First-principles data

SiMe3(OH) adsorbed on α-quartz SiO2(0001) with 9.7 geminal silanols per nm², non-dissociative adsorption, θ = 0.70 nm⁻² by RPBE-D3//r2SCAN+rVV10 (remark: the same calculation in r2SCAN+rVV10 missed its lab check) → E_ad (negative values indicate attraction to the surface) -0.62 eV